SbBN2 [P-6m2] | DFT-LDA | V/N: 11.6 Å3/atom